| formula | symmetry | system | functional | remark | result |
|---|---|---|---|---|---|
| organosilicate glass (SiCOH) with one methyl group to three Si (modelled as Si30C10O55H30) | - | reaction Si-O + CH3OH → Si-OCH3 + H-O of one molecule with one Si-O bond, at one 1.62 Å bond picked as typical, with the attacked Si bonded to 4 O, and the leaving O to 2 Si at an angle of 136° to the bond | PBE0-D3(BJ) on r²SCAN+rVV10 geometries | the same calculation in r2SCAN+rVV10 missed its lab check on reaction energies; the glass is a bond-switching model | energy of reaction from the separated gas molecule and glass, negative when energetically favored 0.81 eV |
| near-interface N vacancy with incorporated O in the Si2N2O/Si(001) stack | - | at a depth of 0.2 Å in the Si from interface 1 | HISS | one site in one model; shallow levels aren't counted | equilibrium charge state at EF = E_VBM of Si 1 e; stable charge state at the Si CBM 0.00 e |
| amorphous SiO2 with 4.1 F atoms/nm² | - | C atom (bonded to 3 H and Hf) of intact adsorbed Hf(MeCp)2Me(OMe), adsorption density 0.69 nm⁻² | PBEsol ΔSCF on r²SCAN+rVV10 geometries | its lab check passed, but had no case like this; one small patch, and a learned potential made the glass; the surface is metastable, as it has a lower form; partly dissociated, with a bond stretched by over 18% | C 1s binding energy (referenced to the vacuum level of the adsorbate-free surface, calibrated to one measured line) 288.61 eV |
| In on Si's site near the interface of amorphous SiO2 on amorphous InGaZnO4 (model 2) | - | 3.0 Å into the amorphous SiO2 from interface 1, at a site bonded to 4 O | TASK | one site in one model; involves a charge at which the stack's own anions bond to each other; the same calculation in HSE06 missed its lab check | U_eff = E(q+1) + E(q−1) − 2E(q) at q = 0 0.08 eV |
| 4H-SiC | #186 | Ti–P defect pair (Ti_Si–P_Si), 4H polytype, charge +1, C1 symmetry, atom: the defect's P, with 4 C as neighbours | DFT (r2SCAN) | - | on-site IFC along the stiffest principal axis (rest of the lattice fixed) 32.1 eV/Å²; on-site force constant along the intermediate principal axis (all other atoms fixed) 30.0 eV/Å²; lowest eigenvalue of the single-atom Hessian (all other atoms frozen) 29.2 eV/Å² |
| a-Ga-Zn-O (cation ratio Ga:Zn = 5:1) | - | O atom (neighbours Ga at 1.87 Å (which has 4 O), Ga at 1.89 Å (4 O), Ga at 1.91 Å (4 O)), pristine structure from quench run 6, 1 eV line broadening, absolute energy scale set by the measured peak of ZnO | r²SCAN with a full core hole | not checked against measurements; a learned potential made the glass | peak absorption cross section at the oxygen K edge (1st peak out of 2) 1.42 Mb; σ_abs at O K-edge peak 2 of 2 0.49 Mb |
| Ru | #194 | interstitial-substitutional N-P pair (P on the Ru site), supercell of 96 sites, d_pair = 2.48 Å, no host neighbors in common, CN(N–Ru) = 5 | RPBE on rescaled r²SCAN geometries | not checked against measurements; the interaction reaches far, so further shells and periodic images may matter | binding energy (positive for attraction) 0.327 eV |
| clean (-111) facet of m-HfO2 | - | band of the antisymmetric Hf-O stretch of O bonded to four Hf (one mode per cell) at the reacting site after the step HfCl3* → HfCl2* + Cl* (earlier: HfCl4 dissociates at its bond to Cl), in-plane cell area of 1.3 nm² | rev-vdW-DF2 | such values missed their lab check in r2SCAN+rVV10; the product may have lower forms; less sure, as it couples to atoms that were held | harm. freq. 544 1/cm |
| amorphous In-Ga-Zn oxide (In:Ga:Zn = 1:3:2) | - | O atom (bonded to 2 Ga and 1 Zn; 3.62 Å from the defect) at an O vacancy holding one H (charge -1; as H on metal; the missing O was bonded to 2 Ga and 2 Zn; nearest metals Ga at 1.8 Å, Zn at 2.2 Å, Ga at 2.4 Å, Zn at 3.3 Å and Ga at 3.6 Å) | LAK on r²SCAN geometries | such values missed their lab check; a learned potential made the glass; metals trap two of the electrons, and in HSE06 such forms are almost never as stable as charge +1 | ¹⁷O quadrupolar coupling constant C_Q 4.08 MHz |
| the aqueous cleavage of the Si-C bond of Si(OH)2F-CH2SiH3 (a cluster model of SiC or SiCO) by NH2O⁻ | - | 3 further explicit waters, etchant at 1 mol/L, associative path | r²SCAN-D4/SMD//B3LYP-D4 | this method missed its lab check; B3LYP-D4 and ωB97M-V disagree, so the saddle may be misplaced | free energy of activation ΔG_act (25 °C, max. rise from reactants or any prior minimum) 133.4 kJ mol⁻¹; log10 of the Eyring rate constant per bond (s⁻¹) at 25 °C and 1 M etchant -10.6 |
| La-substituted polar orthorhombic ZrO2 with La on 6.25% of cation sites and 1.56% of the O sites vacant to compensate it | - | (111) film, εxx = εyy = -2%, single SQS cell (Zr30La2O63), lowest unconstrained switching pathway found, 32 f.u. switched | HSE06 on r²SCAN+rVV10 geometries | - | theoretical E_gap (at the transition state) 4.88 eV |
| SiClI adsorbed on Ni/Si-terminated NiSi(010) (axes b < a < c) | - | - | RPBE//rev-vdW-DF2 | the same calculation in rev-vdW-DF2 missed its lab check | formation energy referenced to gas-phase HCl, SiH4, HI and H2 -2.13 eV |
| initially bare cubic TaN(100), then modified (N replaced by O: 5.2 per nm²) | - | recoil ejection of O from the surface, outermost surface O, 2-fold coordinated to Ta, kicked straight out along the normal, lateral cell area 0.77 nm², 0 K | r²SCAN+rVV10 on r²SCAN geometries | not checked against measurements; r2SCAN probably overstates the slab's magnetism | energy required to fully detach neutral O without re-optimisation of any atomic positions 8.29 eV |
| amorphous InGaZnO4 with 6.9 OH per nm² | - | reaction O-H* + ZrCl4 → O-ZrCl3* + HCl (first ligand exchange), 1.16 nm² cell | r²SCAN+rVV10 | not checked against measurements; includes a rearrangement of the surface; one patch of a glass that a learned potential made; other bonds change too | reactant adsorption energy (negative if bound) -2.96 eV |
| the reaction Cu(CH3)* + H* → Cu* + CH4* on Al/Cu-terminated θ-CuAl2(101) | - | - | r²SCAN+rVV10//rev-vdW-DF2 | the same calculation in rev-vdW-DF2 missed its lab check | E_act vs. separately adsorbed reactants 1.40 eV |
| CuYP2Se6 (monolayer, CuInP2S6-type) | - | upward dipole, relaxed starting from a polar structure | DFT (PBEsol) | not checked against measurements; another form is lower than the polar one | a 6.427 Å; thickness measured from the bottom atomic plane to the top atomic plane 3.49 Å; out-of-plane 2D polarization (positive upward) 2.21 pC/m; electric potential of the vacuum above relative to the vacuum below 0.250 V |
| diffusion of the pair of substitutional Ag and a vacancy on Ru sites along the Σ5 (310)[001] symmetric tilt grain boundary in CsCl-type RuAl | - | - | RPBE | not checked against measurements; a path might leave an antisite behind | Em along [1-30] 4.18 eV; lowest-direction migration energy relative to bulk 0.49 eV; migration barrier in the easiest direction minus the bulk's, plus the segregation energy -0.85 eV |
| reaction Rh(C2H4)2(acac)* → Rh(CH3C(O)CHC(CH2)O)(C2H4)2* + H* on Rh(211) precovered with 5.6 Al per nm² | - | 1.78 nm² cell, acac: acetylacetonate | harmonic transition-state theory on rev-vdW-DF2 | this method missed its lab check on clean surfaces' barriers; may be too fast, as any rise to the separated fragments isn't counted | log10 of the reaction probability per gas-surface collision at 300 °C 0.0 |
| monoclinic ZrO2 | #14 | vacancy–La defect pair (V_O–La_Zr), charge -2, spin 1/2, on the O site with 3 Zr at a mean 2.09 Å, about C1 symmetry, nucleus: Zr with 6 O at 2.05 to 2.35 Å, 3.31 Å from the atom with the most spin | r²SCAN on HSE06 geometries | hardly checked against measurements for such a metal; the orbital term is left out, and may be large; the isotropic part lacks core polarization; in a test radical the isotropic part was over 25% off the all-electron value | ⁹¹Zr anisotropic hyperfine coupling constant b (A∥ = a + 2b) 3.08 MHz |
| amorphous indium gallium zinc oxide with an atomic ratio of In:Ga:Zn = 2:1:1 | - | In atom (neighbours O at 2.08, 2.10, 2.12 and 2.14 Å; nearest metal Ga at 2.99 Å; 1.84 Å from the defect) at an O vacancy with one H 3.4 Å away (charge 0; as H on metal; the missing O was bonded to 3 In and 1 Zn; the metals nearest to the vacant site are Ga at 1.7 Å, In at 1.8 Å, In at 2.3 Å, Zn at 2.9 Å and In at 3.6 Å) | HSE06 on r²SCAN geometries | not checked against measurements; a learned potential made the glass; this method's Ga and In couplings were 30 to 70% too small in two measured radicals; the isotropic part lacks core polarization; this form is never the stable one in HSE06 | isotropic hyperfine interaction with the indium-115 nucleus 578 MHz; smallest-magnitude eigenvalue of the In-115 hyperfine matrix 549 MHz; intermediate-magnitude principal value of the ¹¹⁵In hyperfine tensor 553 MHz; ¹¹⁵In A-tensor principal value (largest by absolute value) 634 MHz |
| a single Mn adatom on Mo(110) under 1.5% of biaxial compression | - | - | RPBE | the same calculation in r2SCAN+rVV10 missed its lab check on metal adatoms | adatom binding energy relative to the free atom (negative = bound) -2.858 eV |
| wurtzite AlN | #186 | N–Zr defect pair (N_i–Zr_Al), charge +1, spin 1/2, about C1 symmetry, nucleus: N with 1 N at 1.34 Å, 2 Al at 1.87 to 1.91 Å and 1 Zr at 2.16 Å, part of the defect, 1.34 Å from the atom with the most spin | hybrid DFT (HSE06) | - | smallest-magnitude principal value of the ¹⁴N hyperfine tensor -8.42 MHz; ¹⁴N HFC principal value Aii (second largest in magnitude) -9.50 MHz; largest-magnitude principal component of the nitrogen-14 hyperfine interaction 36.6 MHz; core contribution to A_iso(¹⁴N) -14.6 MHz |
| loss of cyclo[C(CHCH3)CHCHCHCH] from adsorbed Ir(cyclo[C(CHCH3)CHCHCHCH]), leaving adsorbed Ir and adsorbed cyclo[C(CHCH3)CHCHCHCH], on iridium(111) covered beforehand with 3.9 N per nm² | - | in-plane cell area 1.03 nm² | rev-vdW-DF2 | DFT didn't follow the whole path | Ir-C bond length in the transition state (breaking bond) 2.68 Å; TS imaginary mode frequency with a frozen slab (absolute value) 56 1/cm; q_Bader(ads) at the TS -0.02 e; zero-point energy correction to the forward activation energy -0.04 eV |
| 3R-MoS2 | - | Gd atom occupying a Mo lattice site (Gd_Mo) | r²SCAN+rVV10 with HSE06 band edges | this method missed its lab check | highest stable charge state 0.00 e |